Compound  Space group  Method  Result
Cs3MnF5  P4/mbm  r2SCAN  largest spin moment on one atom 4.520 μB
Ca3CrNiO6  C2/c  r2SCAN  net moment 0.36 μB/atom